## pristine tantalum (110) substrate, Cl atom (bonded to 3 Ta of the surface) of reacted SiMe3Cl (split into C3H9Si (on Ta) and Cl (on Ta)), surface coverage 0.81 nm⁻²
r²SCAN+rVV10 results
remark: other products may be lower
shortest bond length Cl-Ta (to the surface): 2.54 Å
longest bond length Cl-Ta (to the surface): 2.67 Å
height above the adsorbate-free surface's top heavy atom: 1.9 Å